Calculated properties

| Crystal | Symmetry | Functional | Remark | Formation energy per atom [eV atom⁻¹] |
|---|---|---|---|---|
| Nb$_4$WCr intermetallic | No. 123 | SevenNet-l3i5 (machine-learned potential) | - | 0.0 |
| molybdenum aluminum nitride (MoAlN$_2$) | No. 156 | r²SCAN | - | -0.7 |
| TiGa intermetallic | No. 123 | HSE06 | doubtful: it includes the strain energy of another functional's geometry | -0.1 |
| Ba4SbBiO | I4mm | mBEEF | - | -1.7 |